NaCaLaF6 in P3, -1% biaxial strain in the (0001) plane / GGA-PBEsol / energy relative to the unstrained cell 1.037 meV/atom / mean in-plane stress, positive in tension -1.278 GPa
Si in Ia-3, +2.4% uniaxial strain along [111] / Stillinger-Weber (force field) / energy relative to the unstrained cell -1.416 meV/atom / uniaxial stress, positive in tension -0.511 GPa
trigonal GaAlTeS in P3m1, -2.4% biaxial strain in (0001), no Poisson relaxation / LDA / energy relative to the unstrained cell 11.47 meV/atom / mean in-plane stress, positive in tension -3.168 GPa
trigonal NaLiBe$_{2}$Sb$_{2}$ in P-3m1, +1.2% uniaxial strain parallel to [11-20] / GGA-PBEsol / energy relative to the unstrained cell 0.898 meV/atom / uniaxial stress, positive in tension 1.223 GPa